Computed values

We ran r2SCAN+rVV10 on the reaction O-GaEt2* + O3 → O-GaEt(OOOEt)* (oxidant's insertion; following O-H* + GaEt3 → O-GaEt2* + C2H6; the grafted Ga is bonded to one O and one OH of the surface) on hydroxylated β-Ga₂O₃(010) with 5.8 terminal and 5.8 bridging OH/nm² (1.37 nm² surface cell) and found that its Ga–O distance for the bond formed in the reaction, in the product is 1.91 Å and its C–O distance for the bond formed in the reaction, in the product is 1.45 Å.